{"compound": "tetragonal Mg₄S₂SeTe", "space_group": "P4mm", "method": "hybrid DFT (HSE06)", "remark": "doubtful: it includes the strain energy of another functional's geometry", "formation enthalpy [eV/atom]": -1.32}
{"compound": "tetragonal BCoLaN", "space_group": "P4/nmm", "method": "DFT (LDA)", "formation enthalpy [eV/atom]": -1.15}
{"compound": "monoclinic Cs₃La₃S₃SeTe₂", "space_group": "Cm", "method": "BEEF-vdW", "formation enthalpy [eV/atom]": -1.80}
{"compound": "monoclinic BrMgSbTe₂", "space_group": "C2/m", "method": "PET-OMat-S (machine-learned potential)", "formation enthalpy [eV/atom]": -0.66}
{"compound": "tetragonal CInTi₂Zr", "space_group": "P4/mmm", "method": "PET-OMat-S (machine-learned potential)", "formation enthalpy [eV/atom]": -0.56}
{"compound": "trigonal GeKP", "space_group": "P3m1", "method": "DFT (PBEsol)", "formation enthalpy [eV/atom]": -0.30}
{"compound": "Ca4HfGe3O12", "space_group": "P-1", "method": "WC", "remark": "doubtful: it includes the strain energy of another functional's geometry", "formation enthalpy [eV/atom]": -2.68}
{"compound": "RuCuAl2", "space_group": "Fm-3m", "method": "DFT (r2SCAN)", "formation enthalpy [eV/atom]": -0.49}
{"compound": "AcCuF6", "space_group": "C2/m", "method": "SevenNet-0 (machine-learned potential)", "formation enthalpy [eV/atom]": -2.75}
{"compound": "hexagonal AlAsC₂W₄", "space_group": "P6̄m2", "method": "DFT (LDA)", "remark": "doubtful: it includes the strain energy of another functional's geometry", "formation enthalpy [eV/atom]": 0.07}
{"compound": "cubic KLi₃S₄Ti", "space_group": "P4̄3m", "method": "PET-MAD-S 1.6+D3(BJ) (machine-learned potential)", "formation enthalpy [eV/atom]": -1.60}
{"compound": "Ti2WAl", "space_group": "P4/mmm", "method": "hybrid DFT (HSE06)", "formation enthalpy [eV/atom]": -0.30}
{"compound": "hexagonal GaHfPd", "space_group": "P6̄m2", "method": "SG4", "formation enthalpy [eV/atom]": -0.73}
{"compound": "trigonal Cl₆KNaTe", "space_group": "P312", "method": "DFT (LDA)", "remark": "doubtful: it includes the strain energy of another functional's geometry", "formation enthalpy [eV/atom]": -1.35}
{"compound": "monoclinic Ge₂PtS₆", "space_group": "C2/m", "method": "DFT (LDA)", "remark": "doubtful: it includes the strain energy of another functional's geometry", "formation enthalpy [eV/atom]": -0.46}
{"compound": "trigonal C₃GeMoTi", "space_group": "P3m1", "method": "PET-OMat-S (machine-learned potential)", "formation enthalpy [eV/atom]": 0.25}
{"compound": "monoclinic CLi₂S₃", "space_group": "P2₁/m", "method": "r²SCAN+D3(BJ)", "formation enthalpy [eV/atom]": -0.63}
{"compound": "trigonal AgCoSn₂", "space_group": "P3̄m1", "method": "hybrid DFT (HSE06)", "formation enthalpy [eV/atom]": 0.19}
{"compound": "orthorhombic Ga₃Ir₃LiMg₂Ni₃", "space_group": "Imm2", "method": "hybrid DFT (HSE06)", "formation enthalpy [eV/atom]": -0.48}
{"compound": "rhombohedral CdMn₂O₆Ti", "space_group": "R3", "method": "OFR2", "remark": "doubtful: it includes the strain energy of another functional's geometry", "formation enthalpy [eV/atom]": -2.10}
{"compound": "hexagonal AgCdZn", "space_group": "P6̄m2", "method": "PET-MAD-S 1.6 (machine-learned potential)", "formation enthalpy [eV/atom]": -0.01}
{"compound": "tetragonal Si₉Sn", "space_group": "I4̄", "method": "MS1", "formation enthalpy [eV/atom]": 0.06}
{"compound": "rhombohedral Hg₄S₃Te", "space_group": "R3m", "method": "r²SCAN+SOC", "formation enthalpy [eV/atom]": -0.22}
{"compound": "tetragonal As₂CaNi₂", "space_group": "I4/mmm", "method": "SCAN", "remark": "doubtful: it includes the strain energy of another functional's geometry", "formation enthalpy [eV/atom]": -0.72}